DFT results

[HSE06-D3(BJ)//r²SCAN+rVV10] α-cristobalite SiO2(101) terminated by 4.9 non-geminal single silanol groups per nm², reaction O-H* + Si(nPr)Cl3 → O-SiCl3* + C3H8 (first ligand exchange), lateral cell area of 1.63 nm² (remark: r2SCAN+rVV10 missed its lab check on barriers): activation barrier (from the adsorbed state) = 1.99 eV, transition-state energy (relative to the separated reactants) = 1.32 eV, reverse barrier (from the adsorbed products) = 2.96 eV, overall barrier (largest rise from any state to a later one, desorption included) = 1.99 eV
[r²SCAN+rVV10] Si(100)-(2×1) with two H per dimer, one on each dimer atom, reaction Si-H* + SiMe3(NMe2) → Si-SiMe3* + HNMe2 (SiMe3(NMe2) = (dimethylamino)trimethylsilane), slab cell with a surface area of 1.18 nm² (remark: this method missed its lab check on barriers): activation barrier (from the adsorbed state) = 1.22 eV, transition-state energy (relative to the separated reactants) = 0.77 eV
[ωB97M-V//r²SCAN+rVV10 with a CCSD(T) cluster correction] hydrogen-terminated 4H-SiC (0001) with bilayer-height steps, reaction CH3(g) + H* → CH4(g) (abstraction by a radical) at a surface C atom at a step's edge, lateral cell area of 2.62 nm² (remark: r2SCAN+rVV10 missed its lab check on barriers): activation barrier (from the adsorbed state) = 0.59 eV, transition-state energy (relative to the separated reactants) = 0.42 eV, reverse barrier (from the adsorbed products) = 0.76 eV, overall barrier (largest rise from any state to a later one, desorption included) = 0.59 eV
[rev-vdW-DF2//r²SCAN+rVV10] amorphous Al2O3 with 7.2 OH per nm², reaction GeH4 → GeH3* + H*, 1.11 nm² cell (remark: r2SCAN+rVV10 missed its lab check on barriers; includes a surface proton's move; one patch of a glass that a learned potential made; the slab has a lower form): activation barrier (from the adsorbed state) = 1.32 eV
[rev-vdW-DF2//r²SCAN+rVV10] clean (0001) surface of Ru, reaction NH3 → NH2* + H* (dissociative adsorption), lateral cell area of 1.01 nm² (remark: r2SCAN+rVV10 missed its lab check on barriers): activation barrier (from the adsorbed state) = 1.20 eV, transition-state energy (relative to the separated reactants) = 0.02 eV, reverse barrier = 1.35 eV
[HSE06-D3(BJ)//r²SCAN+rVV10] β-Si3N4(0001) with 6.0 OH and 6.0 NH per nm², reaction O-H* + Ru(PhEt)(Et-chd) → O-Ru(PhEt)(Et-chd·H)* (Ru(PhEt)(Et-chd) = (1-ethyl-1,4-cyclohexadiene)(ethylbenzene)ruthenium), 1.50 nm² cell (remark: r2SCAN+rVV10 missed its lab check on barriers; a lower path may exist; the slab has a lower form): activation barrier (from the adsorbed state) = 1.11 eV, transition-state energy (relative to the separated reactants) = 0.15 eV
[HSE06-D3(BJ)//r²SCAN+rVV10] a-HfO2 with a surface OH coverage of 6.7 per nm², reaction O-H* + Si(nPr)(OMe)3 → O-Si(nPr)(OMe)2* + MeOH (Si(nPr)(OMe)3 = trimethoxy(propyl)silane), slab cell with a surface area of 1.19 nm² (remark: r2SCAN+rVV10 missed its lab check on barriers; one patch of a glass that a learned potential made): activation barrier (from the adsorbed state) = 0.84 eV, transition-state energy (relative to the separated reactants) = -0.79 eV
[rev-vdW-DF2//r²SCAN+rVV10] bare copper(111), reaction [C6H5N]H* + RuO4 → [C6H5N]ORuO2(OH)* at a full inhibitor layer of aniline (bound by aniline → C6H6N* + ½ H2; 5.4 per nm²), less one molecule per cell,, slab cell with a surface area of 1.48 nm² (remark: not checked against measurements; the adsorbed precursor is ionized, so this holds only at about one per cell): activation barrier (from the adsorbed state) = 0.83 eV
[RPBE//r²SCAN+rVV10] clean Ge(001) 2×1, reaction SiH2Cl2(g) → SiHCl2* + H* (dissociative adsorption) at the two atoms of one dimer (bare Ge and bare Ge), lateral cell area of 2.56 nm² (remark: r2SCAN+rVV10 missed its lab check on barriers): activation barrier (from the adsorbed state) = 0.58 eV, transition-state energy (relative to the separated reactants) = 0.73 eV, reverse barrier = 1.55 eV, overall barrier (largest rise from any state to a later one) = 0.73 eV
[ωB97M-V//r²SCAN+rVV10 with a CCSD(T) cluster correction] Cl-covered Si(001)-2×1, with one Ge atom just under the site, reaction H2(g) + Cl* → H* + HCl(g) (exchange with a surface group; the two bonds swap partners) at a surface Si atom, 2.36 nm² cell (remark: not checked against measurements): activation barrier (from the adsorbed state) = 2.19 eV, transition-state energy (relative to the separated reactants) = 2.16 eV, reverse barrier (from the adsorbed products) = 1.59 eV
[rev-vdW-DF2//r²SCAN+rVV10] W(110) whose terrace holds 0.9 Br atoms per nm², etch step *WBr + *Br → WBr2(g) (the W is an adatom, and takes Br from the terrace), A = 1.13 nm² per surface cell (remark: not checked against measurements; a higher saddle may lie on the way; the initial surface has a lower form): activation barrier = 0.30 eV
[r²SCAN+rVV10] Cu2O(100) with 5.6 bridging OH per nm² (a model of copper's native oxide), reaction butanal → butanal* (bound by its C and its O), 1.43 nm² cell (remark: this method missed its lab check on barriers): activation barrier (from the adsorbed state) = 0.78 eV, transition-state energy (relative to the separated reactants) = 0.03 eV